DFT results

Crystal  Method  Remark  Result
trigonal TiTe2(0001)/rhombohedral ZnPdF6(0001)  r2SCAN+rVV10 with HSE06 band edges  this method failed a lab check: a barrier's change between two metals on one substrate  electron Schottky barrier 0.435 eV; hole Schottky barrier 3.47 eV
Fm-3m Au(100) on Fm-3m BaSe(100)  r2SCAN+rVV10 with HSE06 band edges  this method failed a lab check: a barrier's change between two metals on one substrate  electron Schottky barrier 0.958 eV; hole Schottky barrier 1.71 eV
orthorhombic Zr2Se(010)/trigonal ZrSe2(0001)  r2SCAN+rVV10 with HSE06 band edges  this method failed a lab check: a barrier's change between two metals on one substrate  electron Schottky barrier 0.103 eV; hole Schottky barrier 0.742 eV
H-phase Ti2AlN(0001)/monoclinic Bi2Se3O10(100)  r2SCAN+rVV10 with HSE06 band edges  this method failed a lab check: a barrier's change between two metals on one substrate  electron Schottky barrier 1.69 eV; hole Schottky barrier 3.00 eV
P4/mbm V3B2(100) on P42/mbc PdSe(001)  r2SCAN+rVV10 with HSE06 band edges  this method failed a lab check: a barrier's change between two metals on one substrate  electron Schottky barrier 0.148 eV; hole Schottky barrier 0.760 eV
cubic HoTe(100)/trigonal B2O3(01-11)  r2SCAN+rVV10 with HSE06 band edges  this method failed a lab check: a barrier's change between two metals on one substrate; 4f levels left out  electron Schottky barrier 1.59 eV; hole Schottky barrier 6.93 eV
P6/mmm MgB2(10-10) on I4/mmm Bi2O2Se(103)  r2SCAN+rVV10 with HSE06 band edges  this method failed a lab check: a barrier's change between two metals on one substrate  electron Schottky barrier -0.391 eV; hole Schottky barrier 1.34 eV
face-centered cubic Au(110)/cubic SrF2(110), lattice match 4  r2SCAN+rVV10 with HSE06 band edges  this method failed a lab check: a barrier's change between two metals on one substrate  electron Schottky barrier 4.45 eV; hole Schottky barrier 4.62 eV
cubic CoSi(110)/cubic CdSe(110), lattice match 3  r2SCAN+rVV10 with HSE06 band edges  this method failed a lab check: a barrier's change between two metals on one substrate  electron Schottky barrier -0.161 eV; hole Schottky barrier 1.55 eV
H-phase Ti2AlN(0001)/β-Li3Sb(110), lattice match 4  r2SCAN+rVV10 with HSE06 band edges  this method failed a lab check: a barrier's change between two metals on one substrate  electron Schottky barrier 0.0386 eV; hole Schottky barrier 0.990 eV
Fm-3m Pd(100) on I41/amd ThSiO4(110), fit 2  r2SCAN+rVV10 with HSE06 band edges  this method failed a lab check: a barrier's change between two metals on one substrate  electron Schottky barrier 3.14 eV; hole Schottky barrier 3.66 eV
SnO2(110) (rutile type) covered by Ni(001)  r2SCAN+rVV10 with HSE06 band edges  -  electron Schottky barrier -0.0196 eV
body-centered cubic Li(100)/cubic RuSi(100)  r2SCAN+rVV10 with HSE06 band edges  this method failed a lab check: a barrier's change between two metals on one substrate  electron Schottky barrier 0.428 eV; hole Schottky barrier 0.268 eV
ε-Cu15Si4(110)/tetragonal InGaP2(112) [zincblende (110)]  r2SCAN+rVV10 with HSE06 band edges  this method failed a lab check: a barrier's change between two metals on one substrate  electron Schottky barrier 0.989 eV; hole Schottky barrier 0.791 eV
α-Al(100)/cubic SnF3(100)  r2SCAN+rVV10 with HSE06 band edges  this method failed a lab check: a barrier's change between two metals on one substrate  electron Schottky barrier 0.540 eV; hole Schottky barrier 3.43 eV
Pnma TiSi(001) on Fm-3m Na2O(110)  r2SCAN+rVV10 with HSE06 band edges  this method failed a lab check: a barrier's change between two metals on one substrate  electron Schottky barrier 0.485 eV; hole Schottky barrier 3.11 eV